BiAlK (Immm) by r2SCAN => volume per atom 36.9 Å^3/atom
CoNiYO4 (Pnma) by r2SCAN+U => volume per atom 10.0 Å^3/atom